{"formula": "SnSi7", "sg": "P-4m2", "case": "-1.2% biaxial strain in the (001) plane", "xc": "rSCAN", "strain energy [meV/atom]": 3.247, "average in-plane stress (tensile positive) [GPa]": -2.032}
{"formula": "rhombohedral B1 N4 P1 Si1", "sg": "R3", "case": "+4.5% biaxial strain in the (10-10) plane", "xc": "r2SCAN+D4", "strain energy [meV/atom]": 68.11, "average in-plane stress (tensile positive) [GPa]": 19.68}
{"formula": "cubic Ir7 Ti1", "sg": "Fm-3m", "case": "-2% biaxial strain in the (001) plane", "xc": "GFN1-xTB (tight binding)", "strain energy [meV/atom]": 14.52, "average in-plane stress (tensile positive) [GPa]": -8.312}
{"formula": "BaLaCuO4", "sg": "I4mm", "case": "+3% biaxial strain in the (001) plane, other dimensions held", "xc": "MACE-MPA-0 (machine-learned potential)", "strain energy [meV/atom]": 18.35, "average in-plane stress (tensile positive) [GPa]": 6.105}
{"formula": "rock-salt InSe", "sg": "Fm-3m", "case": "+2.25% biaxial strain in the (001) plane", "xc": "TPSS", "remark": "doubtful: the k-mesh, or the interpolation on it, may be too coarse", "strain energy [meV/atom]": 4.778, "average in-plane stress (tensile positive) [GPa]": 1.129}
{"formula": "trigonal Cl2 H1 K3", "sg": "P-3m1", "case": "+1.5% uniaxial strain along [11-20], other dimensions held", "xc": "PET-OMat-S (machine-learned potential)", "strain energy [meV/atom]": 0.492, "uniaxial tensile stress (negative in compression) [GPa]": 0.349}
{"formula": "orthorhombic Mg5 S3 Se1 Te1", "sg": "Imm2", "case": "+2.25% shear strain between [100] and [010]", "xc": "vdW-DF-cx", "strain energy [meV/atom]": 0.424, "shear stress σs [GPa]": 0.237}
{"formula": "AlB2-type ScZn2", "case": "-3% biaxial strain in the (0001) plane, other dimensions held", "xc": "PET-OMat-S (machine-learned potential)", "strain energy [meV/atom]": 23.01, "average in-plane stress (tensile positive) [GPa]": -7.576}
{"formula": "cubic Mg4 S1 Se3", "sg": "Pm-3m", "case": "-1.6% uniaxial strain along [110]", "xc": "PET-OMAD-S (machine-learned potential)", "strain energy [meV/atom]": 1.723, "uniaxial tensile stress (negative in compression) [GPa]": -1.761}
{"formula": "rhombohedral Li3 Nb1 S3 Te1", "sg": "R3m", "case": "-1% biaxial strain in the (0001) plane", "xc": "TM", "remark": "doubtful: the cell isn't fully relaxed", "strain energy [meV/atom]": -0.656, "average in-plane stress (tensile positive) [GPa]": -0.221}
{"formula": "In3GaAs4", "sg": "P-4m2", "case": "-0.75% biaxial strain in the (110) plane", "xc": "PET-OMAD-S (machine-learned potential)", "strain energy [meV/atom]": 0.740, "average in-plane stress (tensile positive) [GPa]": -0.574}
{"formula": "β-Si3N4", "sg": "P63/m", "case": "+2.25% shear strain between [0001] and [11-20]", "xc": "PET-OMAD-S (machine-learned potential)", "strain energy [meV/atom]": 1.444, "shear stress σs [GPa]": 2.074}
{"formula": "HgZn4Se2Te3", "sg": "R3m", "case": "-2.4% uniaxial strain along [11-20]", "xc": "DFT (PBEsol)", "strain energy [meV/atom]": 2.719, "uniaxial tensile stress (negative in compression) [GPa]": -1.420}
{"formula": "tetragonal Hg1 Sc8 Zn1 Zr2", "sg": "I4/mmm", "case": "-1% uniaxial strain along [110]", "xc": "PET-OMAD-S (machine-learned potential)", "strain energy [meV/atom]": 0.463, "uniaxial tensile stress (negative in compression) [GPa]": -0.661}
{"formula": "tetragonal C2 Ge1 Si1", "sg": "P-4m2", "case": "-1.2% biaxial strain in the (001) plane", "xc": "r2SCAN meta-GGA", "strain energy [meV/atom]": 4.518, "average in-plane stress (tensile positive) [GPa]": -5.300}
{"formula": "HfTiS4", "sg": "P-3m1", "case": "+3.6% biaxial strain in the (0001) plane, other dimensions held", "xc": "rev-vdW-DF2", "strain energy [meV/atom]": 25.95, "average in-plane stress (tensile positive) [GPa]": 5.251}